Calculated properties

[r2SCAN] Ti3Nb3Sb2 (space group R32): Sb 5p PDOS per atom integrated over occupied states = 3.6, occupied Sb 5p band center relative to the Fermi level = -4.12 eV
[r2SCAN] Pd6Au2In (space group C2/m): Pd 4d PDOS per atom integrated over occupied states = 9.4, occupied Pd 4d band center relative to the Fermi level = -2.28 eV, Au 5d PDOS per atom integrated over occupied states = 9.7, occupied Au 5d band center relative to the Fermi level = -4.18 eV, In 5s PDOS per atom integrated over occupied states = 1.1, occupied In 5s band center relative to the Fermi level = -6.37 eV
[r2SCAN] InCm2SbO7 (space group Imma): occupation number n_5f per Cm atom = 7.1, centroid of the occupied Cm 5f PDOS (VBM set to zero) = -1.26 eV, Sb 5s PDOS per atom integrated over occupied states = 0.7, normalized first moment of the occupied Sb 5s projected density of states about the VBM = -8.70 eV, Sb 5p PDOS per atom integrated over occupied states = 1.1, normalized first moment of the occupied Sb 5p projected density of states about the VBM = -5.41 eV
[r2SCAN] LaCeY2N4 (space group P2/m): La 5d PDOS per atom integrated over occupied states = 1.5, occupied La 5d band center relative to the Fermi level = -2.74 eV, La 4f PDOS per atom integrated over occupied states = 0.2, occupied La 4f band center relative to the Fermi level = -2.23 eV, Ce 5d PDOS per atom integrated over occupied states = 1.6, occupied Ce 5d band center relative to the Fermi level = -2.87 eV
[r2SCAN] LaSiO3F (space group P-62c): La 5d PDOS per atom integrated over occupied states = 1.0, normalized first moment of the occupied La 5d projected density of states about the VBM = -3.13 eV, La 4f PDOS per atom integrated over occupied states = 0.2, normalized first moment of the occupied La 4f projected density of states about the VBM = -2.22 eV, Si 3p PDOS per atom integrated over occupied states = 0.9, normalized first moment of the occupied Si 3p projected density of states about the VBM = -4.18 eV
[r2SCAN] Ba6IrAg3 (space group P2_1/c): Ba 5p PDOS per atom integrated over occupied states = 6.0, occupied Ba 5p band center relative to the Fermi level = -14.25 eV, Ir 5d PDOS per atom integrated over occupied states = 8.9, occupied Ir 5d band center relative to the Fermi level = -1.99 eV, Ag 4d PDOS per atom integrated over occupied states = 9.9, occupied Ag 4d band center relative to the Fermi level = -4.86 eV
[r2SCAN] TlLa(SO3)2 (space group C2/c): La 4f PDOS per atom integrated over occupied states = 0.2, normalized first moment of the occupied La 4f projected density of states about the VBM = -3.19 eV, S 3p PDOS per atom integrated over occupied states = 2.1, normalized first moment of the occupied S 3p projected density of states about the VBM = -5.63 eV, O 2p PDOS per atom integrated over occupied states = 4.8, normalized first moment of the occupied O 2p projected density of states about the VBM = -3.71 eV
[r2SCAN] La2MgPt4Zn3 (space group P-4m2): Zn 3d PDOS per atom integrated over occupied states = 9.9, occupied Zn 3d band center relative to the Fermi level = -7.38 eV
[r2SCAN+rVV10] C14H13NO4S (space group P2_1): N 2p PDOS per atom integrated over occupied states = 3.9, normalized first moment of the occupied N 2p projected density of states about the VBM = -5.15 eV, S 3p PDOS per atom integrated over occupied states = 1.6, normalized first moment of the occupied S 3p projected density of states about the VBM = -7.65 eV
[r2SCAN+rVV10] C3H10HgI3N (space group P2_1/c): C 2p PDOS per atom integrated over occupied states = 3.1, normalized first moment of the occupied C 2p projected density of states about the VBM = -5.40 eV, I 5p PDOS per atom integrated over occupied states = 5.5, normalized first moment of the occupied I 5p projected density of states about the VBM = -0.89 eV
[r2SCAN] SrYRh6B4 (space group Pmmm): Y 4d PDOS per atom integrated over occupied states = 2.0, occupied Y 4d band center relative to the Fermi level = -2.90 eV, Rh 4d PDOS per atom integrated over occupied states = 8.2, occupied Rh 4d band center relative to the Fermi level = -3.46 eV, B 2p PDOS per atom integrated over occupied states = 2.4, occupied B 2p band center relative to the Fermi level = -4.54 eV
[r2SCAN] Er10Ru10C19 (space group Cm): Er 5d PDOS per atom integrated over occupied states = 2.0, occupied Er 5d band center relative to the Fermi level = -3.79 eV, Ru 4d PDOS per atom integrated over occupied states = 7.1, occupied Ru 4d band center relative to the Fermi level = -2.65 eV, C 2p PDOS per atom integrated over occupied states = 3.2, occupied C 2p band center relative to the Fermi level = -5.28 eV
[r2SCAN] FePd6Bi (space group Fm-3m): Bi 6p PDOS per atom integrated over occupied states = 2.9, occupied Bi 6p band center relative to the Fermi level = -5.13 eV
[r2SCAN] Sr4Ag3Zn (space group Pmm2): Ag 4d PDOS per atom integrated over occupied states = 9.9, occupied Ag 4d band center relative to the Fermi level = -5.05 eV, Zn 3d PDOS per atom integrated over occupied states = 10, occupied Zn 3d band center relative to the Fermi level = -7.41 eV
[r2SCAN+rVV10] C11H9F2NO2 (space group P-1): N 2p PDOS per atom integrated over occupied states = 3.6, normalized first moment of the occupied N 2p projected density of states about the VBM = -6.15 eV, F 2p PDOS per atom integrated over occupied states = 5.2, normalized first moment of the occupied F 2p projected density of states about the VBM = -6.06 eV
[r2SCAN] ScHfIrGa (space group P4mm): Sc 3d PDOS per atom integrated over occupied states = 1.9, occupied Sc 3d band center relative to the Fermi level = -2.70 eV, Hf 5d PDOS per atom integrated over occupied states = 3.0, occupied Hf 5d band center relative to the Fermi level = -3.24 eV, Ir 5d PDOS per atom integrated over occupied states = 8.0, occupied Ir 5d band center relative to the Fermi level = -3.41 eV